Calculations on gaseous CHFBrI (name: bromofluoroiodomethane) with ωB97M-V//ωB97X-D3(BJ) yield an I 5p component of the MO hosting the attached electron after dissociation of the anion of 96 % and a ⟨r²⟩^(1/2) of the extra electron's orbital in the dissociated anion of 1.7 Å.
With ωB97M-V//ωB97X-D3(BJ), we obtain for gaseous CH3I (name: iodomethane) an I 5p component of the MO hosting the attached electron after dissociation of the anion of 99 % and a ⟨r²⟩^(1/2) of the extra electron's orbital in the dissociated anion of 1.6 Å.
Calculations on gaseous NI2 (name: nitrogen diiodide) with ωB97M-V//ωB97X-D3(BJ) yield an I 5p component of the MO hosting the attached electron after dissociation of the anion of 86 %, a N 2p component of the MO hosting the attached electron after dissociation of the anion of 9 % and a ⟨r²⟩^(1/2) of the extra electron's orbital in the dissociated anion of 2.2 Å.